Computed values

## cesium barium chloride (CsBa2Cl5) (P21/c, no. 14)
r2SCAN+rVV10 results
zz component of the Cs electric-field-gradient tensor in its principal axis system: 5.28 ×10²¹ V/m²
quadrupole asymmetry parameter for cesium: 0.25
magnitude of the Cs quadrupole coupling constant: 0.438 MHz
highest ν_NQR(Cs): 0.093 MHz

## Sr2AlTe4 (P21/m)
r2SCAN+rVV10 results
g(EF): 0.061 per eV per atom